First-principles data

r2SCAN+rVV10 run on amorphous SiO2 slab bearing 4.1 OH per square nanometer of surface, band of the bend of OH bonded to Si (the higher in wavenumber of 2 such; one mode per cell) at the reacting site after the step O-H* + O-Ru(C5H5)* → (O)2Ru* + CpH (earlier: RuCp2 binds at O-H and loses Cp as CpH), A_cell = 1.5 nm² (remark: not checked against measurements; one small patch, and a learned potential made the glass; the product may have lower forms) finished: integrated IR absorption intensity per cell, polarised along the surface normal = 3.9 km/mol
r2SCAN+rVV10 run on bare Si(100), with buckled dimers (p(2×2)), band of the Si-Si stretch of Si bonded to three C and Si (mixed with the motion of the slab's own bonds; one mode per cell) at the reacting site after the step SiMe3(NMe2) → SiMe3* + NMe2*, 1.2 nm² cell (remark: not checked against measurements; the product may have lower forms) finished: integrated IR absorption intensity per cell, polarised along the surface normal = 0.1 km/mol
DFT (PBEsol) run on amorphous InGaZnO4 with 6.9 OH per nm², band of the rock of CH3 bonded to C (the 2nd highest in wavenumber of 3 such; 2 modes per cell) at the reacting site before the step O-H* + O-SiH2(NHtBu)* → (O)2SiH2* + tBuNH2 (earlier: SiH2(NHtBu)2 binds at O-H and loses NHtBu as tBuNH2), 1.2 nm² cell (remark: not checked against measurements; one small patch, and a learned potential made the glass) finished: integrated IR absorption intensity per cell, polarised along the surface normal = 1.5 km/mol